We ran r²SCAN+U+rVV10 on Ti3SeBr4Cl3 [P3] and found that its average titanium spin moment with its induced spin polarisation included is 1 μB.